crystal & space group & case & theory & remark & result \\
\hline
amorphous SiO$_{2}$ on single-layer MoS$_{2}$ & - & added F atom (bonded to 1 H at 1.08 Å; 1.3 Å into the amorphous SiO2 from the interface) at an S vacancy with added 2 F (charge -1; spin moment 1 μB; 0.7 Å into the monolayer MoS2 from the interface) in a stack & PBEsol ΔSCF on HSE06+D3(BJ) geometries & atoms' shifts narrowly missed their lab check; one small model of the interface; the mean of any spin-split line; includes a wider rearrangement of the stack; atoms move off their sites & F 1s BE with respect to the VBM of monolayer MoS$_{2}$ (calibrated to one measured peak) 682.76 eV \\
rhodium & Fm-3m, No. 225 & self-supporting film (orientation (110), thickness 1.21 nm), 9 atomic planes, ordered array of 9.8 F adatoms per nm² on the upper surface & PBEsol on rescaled r2SCAN geometries & this method missed its lab check on elements' work functions & WF (avg. of top and bottom faces) 5.78 eV \\
H interstitial in an amorphous In-Ga mixed oxide (In:Ga = 1:5 by moles of metal) & - & number of atoms: 180, sample index: 1, Fermi level: CBM, reference: ½H$_{2}$ & HSE06 (relaxed in HSE06) & a learned potential made the glass; not checked against measurements; includes a lasting rearrangement of the glass & ΔE$_{f}$ of OH adjacent to two trapped electrons at its lowest-energy site (q = -1) 0.33 eV \\
ZrSiO4 & I41/amd & La on Zr's site next to La on Zr's site, charge +2, spin 2, about C2 symmetry, nucleus: Si with 4 O at 1.60 to 1.65 Å, 1.65 Å from the atom with the most spin, mean of 2 alike & HSE06 & the defect's images may have set the spin's place; the isotropic part lacks core polarization & smallest-magnitude principal value of the ²⁹Si hyperfine tensor 6.25 MHz; ²⁹Si hyperfine parameter A$_{2}$ (principal values ordered by magnitude) 6.88 MHz; largest-magnitude principal component of A(²⁹Si) 7.26 MHz \\
the reaction CH3CH(CH3)OH* → CH3C(CH3)OH* + H* on Ru(0001) precovered with 9.8 O per nm² & - & 1.02 nm² cell & rev-vdW-DF2 & this method missed its lab check on clean surfaces' barriers; the barrier may be too high, as the path starts above the reactants' lowest state; the barrier may be too low, as DFT didn't follow the whole path & E$_{TS}$ − E$_{IS}$, with the adsorbed reactant as initial state 1.60 eV; TS energy vs. gas-phase reactant 0.37 eV \\
thermal ALD of MoSi$_{2}$ by sequential MoI$_{4}$ and then SiH$_{3}$Cl exposures on Mo/Si-terminated tetragonal-phase MoSi$_{2}$(110) & - & doses: 10 Pa for 2 s then 100 Pa for 10 s, with 5 s purges & a mean-field microkinetic model on r2SCAN+rVV10//rev-vdW-DF2 (worse than guessing on published processes) & this model missed its lab check; growth from the precursor alone may be false; some by-products' volatility is assumed; no growth of MoSi2; that may be false, as this functional puts deposition too far uphill & net Mo atom uptake per ALD cycle at 400 °C 0.016 atoms/nm²; net Si atom uptake per ALD cycle at 400 °C 0.032 atoms/nm² \\
adsorbate-free Si(100) reconstructed p(2×2) with buckled dimers & - & reaction CoCp2 → Co(C5H5)* + C5H5* (dissociative adsorption), 1.18 nm² simulation cell & r2SCAN+rVV10 & its electronic state is in doubt; the saddle covers only part of the step & zero-point vibrational contribution to the activation energy out of the adsorbed precursor state -0.08 eV; change in the transition-state energy on including ZPE, versus separated reactants -0.01 eV \\
an interstitial O2 molecule in amorphous In-Zn oxide (In:Zn = 1:1) & - & at a site beside a void where it rests at charge 0 as a triplet O2 molecule, with O bonded to Zn at 2.30 Å, In at 2.46 Å, and O bonded to Zn at 2.47 Å & HSE06 & a learned potential made the glass; not checked against measurements, and a related check on crystals missed; one site in one model; includes a lasting rearrangement of the glass & (−/2−) defect level below the bottom of the conduction band 0.83 eV \\
amorphous SiO$_{2}$ with 4.1 OH/nm² & - & band of the O-H stretch of hydrogen-bonded OH bonded to Si (the 2nd highest in wavenumber of 3 such; one mode per cell) at the reacting site after the step O-H* + SiMe3(NEt2) → O-SiMe2(NEt2)* + CH4, slab model with a cell area of 1.5 nm² & rev-vdW-DF2 & such values missed their lab check in r2SCAN+rVV10; one small patch, and a learned potential made the glass; the product may have lower forms & harmonic vibrational wavenumber ν̃ 3216 cm-1 \\
amorphous In-Ga-Zn oxide (In:Ga:Zn = 1:1:4) & - & O atom (bonded to 2 In and 2 Zn; 3.14 Å from the defect) at interstitial H (charge -1; as H on metal; nearest metals Zn at 1.6 Å, Zn at 1.7 Å, In at 2.9 Å, In at 2.9 Å and Zn at 3.0 Å) & HSE06 on r2SCAN geometries & such values missed their lab check; a learned potential made the glass; usually not the lowest form at this charge & ¹⁷O quadrupole coupling C_Q (eQV_zz/h) 3.71 MHz \\
gaseous Mo(CH3)3Cl & - & - & ωB97X-D3(BJ) & - & μ 2.43 D \\
gaseous BMe2(hfac)⁺ & - & doublet, cation of: (hexafluoroacetylacetonato)dimethylborane & ωB97X-D3(BJ) & - & Hirshfeld spin pop. per CH3 ligand (max) 0.38; Hirshfeld spin density on the hexafluoroacetylacetonato (hfac) ligand 0.16 \\